Simulation summary

RbInTe (Cmcm); PET-OMat-S (machine-learned potential); average volume per atom 41 Å3/atom
SnSeO (P31); HSE06; calculated smallest direct gap 2.353 eV; orientationally averaged effective hole mass (harmonic average) 1.278 m_0
Be$_2$BO$_3$H (R$\bar{3}$c), -1.5% biaxial strain in the (0001) plane; PET-OMat-S+D3(BJ) (machine-learned potential); E$_{strain}$ 6.007 meV atom⁻¹; average in-plane stress (tensile positive) -6.788 GPa
rutile VO$_2$ (P4$_2$/mnm), -1.5% uniaxial strain along [110]; r2SCAN; strain averaged over the two transverse directions 0.228 %
GeH$_2$I$_2$ (C2/m); rVV10 (remark: doubtful: it relaxed to a cell whose proportions differ from the given one's by over 8%); orientationally averaged effective hole mass (harmonic average) 1.171 m_0
LaZnGe (P63/mmc); WC (remark: without LO-TO splitting); highest-frequency Γ mode without LO–TO splitting 255 cm⁻¹
YAuO3 (R-3c); r2SCAN; average volume per atom 13 Å3/atom
Ag$_2$CuIn (P3m1), at 8 GPa; r2SCAN (remark: doubtful); mean density of states in a window of roughly ±0.2 eV centred on E$_F$ 0.244 states/eV per atom; ⟨v$_F$⟩ 11.33 10⁵ m/s
PbTi$_3$O$_7$ (P2$_1$/m), -3% uniaxial strain along [010]; HSE06; calculated smallest direct gap 3.564 eV
NbMo$_3$S$_7$Se (P3m1); GFN1-xTB (tight binding) (remark: doubtful: it relaxed to a cell whose proportions differ from the given one's by over 8%); average volume per atom 18 Å3/atom
LuAu$_2$ (P6/mmm); WC; mean density of states in a window of roughly ±0.4 eV centred on E$_F$ 0.555 states/eV per atom
Hf$_3$Au (P4/mmm); OFR2; average volume per atom 20 Å3/atom
KErS$_2$ (P6$_3$/mmc); PET-OMat-S (machine-learned potential); softest optical mode frequency at q = 0 (negative if unstable) 35.78 cm⁻¹
Mg$_2$Ta$_3$O$_8$ (C2/m); PBEsol (remark: doubtful: a missing or small moment may come from starting with too little spin, or none); E$_{form}$ -2.6 eV/atom
AuGa$_3$As$_2$Se$_2$ (P$\bar{4}$m2); HSE06; calculated electronic band gap 0.4 eV
BaRh3Ge2 (P6/mmm); PBEsol; B$_0$ 142 GPa
VWTa$_2$C$_4$ (R$\bar{3}$m); r2SCAN; mass density 12.80 g cm⁻³; mean nearest-neighbour (NN) spacing 2.173 angstrom; lattice parameter a 3.104 angstrom; unit cell dimension c 30.07 angstrom; ⟨d$_{NN}$⟩ (Ta site, 6-fold coordination) 2.205 angstrom
LiGeNO (Pmmn), on the lattice of LiSnNO; PBEsol; mean nearest-neighbour (NN) spacing 2.084 angstrom; ⟨d$_{NN}$⟩ (Ge site, 6-fold coordination) 2.095 angstrom
HfWV$_2$Si$_4$ (Pmm2); PBEsol; mean density of states in a window of roughly ±0.2 eV centred on E$_F$ 0.665 states/eV per atom; G$_H$ 52.48 GPa; E$_{VRH}$ 143.4 GPa; Voigt-Reuss-Hill Poisson ratio ν$_{VRH}$ 0.366; speed of sound (longitudinal, polycrystalline) 5.464 km s⁻¹; S-wave velocity of the polycrystalline material 2.512 km s⁻¹
ScAl4N5 (Immm), -3.6% biaxial strain in the (001) plane; M11; median optical transition energy E$_{med}$ 17.00 eV
Hf6MoCu (Pmmm); r2SCAN; Debye characteristic temperature from elastic data 250.2 K
Ca$_3$Tl$_4$Al$_2$ (C2/m); MS-PBEl; E$_{form}$ -0.3 eV/atom
Pb$_2$BiNbO$_6$ (R3); HSE06; calculated smallest direct gap 3.552 eV; orientationally averaged effective hole mass (harmonic average) 0.637 m_0
NbAu5 (Cmmm); r2SCAN; mean density of states in a window of roughly ±0.2 eV centred on E$_F$ 0.802 states/eV per atom